CuTiGe [I4/mmm]
functional: PBEsol
K_0: 150 GPa

TiNbWCu [Pmmm]
functional: PBEsol
K_0: 194 GPa

Mg7In [Fm-3m]
functional: PET-OMAD-S (machine-learned potential)
K_0: 40 GPa

Cs5AuCl4 [I4/mmm]
functional: PBEsol
K_0: 14 GPa

AgCu2Bi [Pmmn]
functional: PBEsol
K_0: 87 GPa

MgCdSn2P4 [I-4]
functional: PET-OMAD-S (machine-learned potential)
K_0: 59 GPa

Sn5Si7 [Cm]
functional: PET-OMAD-S (machine-learned potential)
K_0: 50 GPa

Hf2SnN MAX phase [P63/mmc]
functional: PBEsol
K_0: 162 GPa